With r2SCAN+rVV10, we obtain for the reaction Mg-O-H* + Sn(NMe2)4 → Mg-O-Sn(NMe2)3* + HNMe2 (next cycle's ligand exchange; following O-H* + MgCp2 → O-Mg(C5H5)* + CpH and then O-Mg(C5H5)* + H2O → O-Mg(OH)* + CpH; the grafted Mg is bonded to two O and one OH of the surface) on α-cristobalite SiO2(101) surface with 4.9 single silanol groups/nm² (slab area 1.63 nm² per cell) (remark: the reference surface relaxed to a lower form; the starting fragment isn't quite the equation's) a length of the new tin–oxygen bond in the reaction product of 2.13 Å.